Within RPBE, the vacancy left by removing one Si atom from the Ca/Si-terminated (001) surface of CrB-type CaSi (ideal bulk termination) (remark: not checked against measurements; this ideal face wouldn't be stable in equilibrium) is found to have an effective formation energy at 300 °C relative to the stoichiometric bulk crystal of 0.05 eV.
a single Cu adatom on the Al-terminated C2/m CuAl(110) surface (ideally cut from the bulk at the most stable terminating plane, unit-cell β of 125°) was studied in PBEsol (remark: not checked against measurements; its lowest form is Cu on Al's site plus Al adatom; this ideal face wouldn't be stable in equilibrium), where its effective formation energy at 300 °C relative to the stoichiometric bulk crystal equals 0.21 eV.
Within PBEsol, Al_ad on Al/Zr-terminated ZrAl(111) (CrB type) (non-reconstructed surface, lowest-γ termination) (remark: not checked against measurements) is found to have an effective formation energy at 300 °C relative to the stoichiometric bulk crystal of 0.60 eV.
Within RPBE, the Rh vacancy on Rh-terminated Pnma Rh2Si(100) (non-reconstructed surface, lowest-γ termination) (remark: not checked against measurements; a lower form of the defect may exist) is found to have an effective formation energy at 300 °C relative to the stoichiometric bulk crystal of 0.31 eV.
A V(Sc) center in Al2Sc (#227) was studied in r2SCAN (remark: this method missed its lab check on diffusion in compounds), where its effective formation energy at 300 °C and exact stoichiometry equals 2.01 eV.
the Si adatom on Si/V-terminated C40 VSi2(11-20) (ideal cut, lowest-energy termination) was studied in RPBE (remark: not checked against measurements; uses lower magnetic states in which it wasn't relaxed; this ideal face wouldn't be stable in equilibrium), where its effective formation energy at 300 °C relative to the stoichiometric bulk crystal equals -0.22 eV.
Within PBEsol, the Al adatom on the Al-terminated (100) surface of CsCl-type ScAl (non-reconstructed surface, lowest-γ termination) (remark: not checked against measurements) is found to have an effective formation energy at 300 °C relative to the stoichiometric bulk crystal of 1.06 eV.
the Ta atom adsorbed on Si-terminated C40-TaSi2(10-11) (surface atoms displaced to the lowest-energy structure found in the as-cut cell) was studied in r2SCAN (remark: not checked against measurements; its lowest form is Ta on Si's site plus Si adatom), where its effective formation energy at 300 °C relative to the stoichiometric bulk crystal equals 1.48 eV.
Within PBEsol, the Rh vacancy on Si-terminated B20 RhSi(111) (ideal cut, lowest-energy termination) (remark: not checked against measurements; this ideal face wouldn't be stable in equilibrium) is found to have an effective formation energy at 300 °C relative to the stoichiometric bulk crystal of 1.75 eV.
Within r2SCAN, the Al vacancy on Al-terminated D513 Cu2Al3(0001) (ideal bulk termination) (remark: not checked against measurements; another, rearranged cut of this plane is lower; this ideal face wouldn't be stable in equilibrium) is found to have an effective formation energy at 300 °C relative to the stoichiometric bulk crystal of 1.50 eV.
the Ca adatom on Ca-terminated C15 Al2Ca(311) (ideal cut, lowest-energy termination) was studied in r2SCAN (remark: not checked against measurements; uses lower magnetic states in which it wasn't relaxed; this ideal face wouldn't be stable in equilibrium), where its effective formation energy at 300 °C relative to the stoichiometric bulk crystal equals 0.32 eV.
Within r2SCAN, the Pd vacancy on Pd/Si-terminated Fe2P-type Pd2Si(10-10) (ideal cut, lowest-energy termination) (remark: not checked against measurements; the crystal distorts easily, so it may depend on the cell) is found to have an effective formation energy at 300 °C relative to the stoichiometric bulk crystal of 0.30 eV.
Within r2SCAN, V_Rh on RhAl(210) (CsCl prototype, Al termination) (non-reconstructed surface, lowest-γ termination) (remark: not checked against measurements) is found to have an effective formation energy at 300 °C relative to the stoichiometric bulk crystal of 0.92 eV.
a vacant Al site on the (111) surface of cubic L12 Al3Lu with mixed Al/Lu termination (ideal bulk termination) was studied in PBEsol (remark: not checked against measurements; this ideal face wouldn't be stable in equilibrium), where its effective formation energy at 300 °C relative to the stoichiometric bulk crystal equals 0.94 eV.
the vacancy left by removing one Hf atom from the Al/Hf-terminated (001) surface of CrB-type HfAl (ideal bulk termination) was studied in RPBE (remark: not checked against measurements; its lowest form is Al vacancy plus Al on Hf's site; this ideal face wouldn't be stable in equilibrium), where its effective formation energy at 300 °C relative to the stoichiometric bulk crystal equals 0.69 eV.
Within RPBE, the Lu vacancy on Lu-terminated CrB-type LuSi(010) (ideal cut, lowest-energy termination) (remark: not checked against measurements; uses lower magnetic states in which it wasn't relaxed; this ideal face wouldn't be stable in equilibrium) is found to have an effective formation energy at 300 °C relative to the stoichiometric bulk crystal of 0.33 eV.
Within PBEsol, a Si(i) center in Ta2Si (ditantalum silicide) (#140) (remark: not checked against measurements) is found to have an effective formation energy at 300 °C and exact stoichiometry of 5.15 eV.
Within r2SCAN, a single Si vacancy at the Si-terminated (021) surface of C49 ZrSi2 (ideal bulk termination) (remark: not checked against measurements; another, rearranged cut of this plane is lower; this ideal face wouldn't be stable in equilibrium) is found to have an effective formation energy at 300 °C relative to the stoichiometric bulk crystal of 0.37 eV.
the Al adatom on Al-terminated Cmmm Al2Ti(001) (lowest-energy bulk-like termination, cell with a < b) was studied in PBEsol (remark: not checked against measurements; this ideal face wouldn't be stable in equilibrium), where its effective formation energy at 300 °C relative to the stoichiometric bulk crystal equals 0.10 eV.
Ti–vacancy pair on the Si sublattice in Ti5Si3 (pentatitanium trisilicide) (#193) was studied in r2SCAN (remark: this method missed its lab check on diffusion in compounds; uses lower magnetic states in which it wasn't relaxed), where its effective formation energy at 300 °C and exact stoichiometry equals 3.45 eV.
Within r2SCAN, interstitial Al in Zr3Al (Pm-3m) (remark: not checked against measurements) is found to have an effective formation energy at 300 °C and exact stoichiometry of 3.84 eV.
A V(Ca) center in Al4Ca (#139) was studied in PBEsol (remark: the same calculation in r2SCAN missed its lab check on diffusion in compounds), where its effective formation energy at 300 °C and exact stoichiometry equals 0.62 eV.
Within RPBE, the Ru vacancy on Al-terminated CsCl-type RuAl(111) (ideal cut, lowest-energy termination) (remark: not checked against measurements; this ideal face wouldn't be stable in equilibrium; uses lower magnetic states in which it wasn't relaxed) is found to have an effective formation energy at 300 °C relative to the stoichiometric bulk crystal of 0.00 eV.
Paired Pd and Al vacancies in Pd2Al3 (#164) was studied in r2SCAN (remark: this method missed its lab check on diffusion in compounds), where its effective formation energy at 300 °C and exact stoichiometry equals 2.78 eV.
a vacant Al site on the (111) surface of cubic L12 Al3Li with mixed Al/Li termination (surface atoms displaced to the lowest-energy structure found in the as-cut cell) was studied in r2SCAN (remark: not checked against measurements; its lowest form is Al vacancy plus Li on Al's site plus Al on Li's site; a lower form of the defect may exist; this form of the face wouldn't be stable in equilibrium), where its effective formation energy at 300 °C relative to the stoichiometric bulk crystal equals 0.23 eV.
Hf–vacancy pair on the Si sublattice in Hf2Si (dihafnium silicide) (#140) was studied in PBEsol (remark: the same calculation in r2SCAN missed its lab check on diffusion in compounds), where its effective formation energy at 300 °C and exact stoichiometry equals 5.24 eV.
Ti–vacancy pair on the Si sublattice in TiSi (titanium monosilicide) (#62) was studied in PBEsol (remark: the same calculation in r2SCAN missed its lab check on diffusion in compounds), where its effective formation energy at 300 °C and exact stoichiometry equals 4.85 eV.
the Ta adatom on Al/Ta-terminated D022 Al3Ta(112) (ideal bulk termination) was studied in RPBE (remark: not checked against measurements; its lowest form is Ta on Al's site plus Al adatom; uses lower magnetic states in which it wasn't relaxed), where its effective formation energy at 300 °C relative to the stoichiometric bulk crystal equals 1.52 eV.
the aluminum vacancy at the lanthanum-terminated (331) face of Al2La in the C15 structure (non-reconstructed surface, lowest-γ termination) was studied in RPBE (remark: not checked against measurements; this ideal face wouldn't be stable in equilibrium), where its effective formation energy at 300 °C relative to the stoichiometric bulk crystal equals 0.44 eV.
Within r2SCAN, Si–vacancy pair on the Zr sublattice in Zr2Si (dizirconium silicide) (#140) (remark: this method missed its lab check on diffusion in compounds; its lowest form is Si vacancy plus 2 × Si on Zr's site; uses lower magnetic states in which it wasn't relaxed) is found to have an effective formation energy at 300 °C and exact stoichiometry of 5.71 eV.
Ca–vacancy pair on the Si sublattice in CaSi2 (calcium disilicide) (#166) was studied in r2SCAN (remark: this method missed its lab check on diffusion in compounds), where its effective formation energy at 300 °C and exact stoichiometry equals 2.81 eV.
Within PBEsol, a Si(i) center in NbSi2 (niobium disilicide) (#180) (remark: not checked against measurements) is found to have an effective formation energy at 300 °C and exact stoichiometry of 3.40 eV.